| Formula | Space group | Functional | Result |
|---|---|---|---|
| Co3MnF12 | C2/c, monoclinic | HSE06 | net spin moment 0.00 μB/atom |
| GeWO4 | Pnna, orthorhombic | r²SCANh | calculated band gap 2.32 eV |
| CuTiSbS4 | Pnma | r²SCAN+rVV10 | cell volume per atom 20.0 Å³/atom |
| Sc3Ge | Pbcm, orthorhombic | r2SCAN | formation energy per atom -0.54 eV per atom |
| Cs3Sb2Br6Cl3 | P-3m1 | HSE06 | calculated min. direct gap 2.55 eV |
| NiPd5In2 | P4/mmm, tetragonal | r2SCAN | mass per unit volume 10.96 g cm⁻³; signed distance to the hull of all other phases (positive above) 40 meV atom⁻¹; atomisation energy per atom 4.17 eV per atom; density of states at the Fermi level 0.42 per eV per atom |
| Cu4PdO5(112) surface | C2/c, monoclinic | r2SCAN | surface energy γ 1.07 J m⁻² |
| Mo3PN4 | Cm, monoclinic | r²SCAN+rVV10 | cell volume per atom 10.5 Å³/atom |
| OsGaAl(010) surface | Fdd2, orthorhombic | r2SCAN | electron work function 4.72 eV |
| BaTi3Ga5 | C2/m, monoclinic | r2SCAN | mass per unit volume 5.81 g cm⁻³; signed distance to the hull of all other phases (positive above) 53 meV atom⁻¹; atomisation energy per atom 3.86 eV per atom; density of states at the Fermi level 0.52 per eV per atom |
| BiCuNi2O6 | Ibca, orthorhombic | r²SCAN+U+rVV10 | calculated band gap 0.00 eV |
| LaAl3Te6 | P-1 | r²SCAN+rVV10 | formation energy per atom -0.86 eV per atom |